First-principles data

Task: estimate the r2SCAN+rVV10 result for one H2 molecule in amorphous CaMgSi2O6 (remark: not checked against measurements; a learned potential made the glass).
Answer: solution energy at the lowest site (from the free gas, negative if bound, median over 5 cells) -0.05 eV and solution energy at the lowest site with zero-point energy (from the free gas, negative if bound, median over 5 cells) 0.08 eV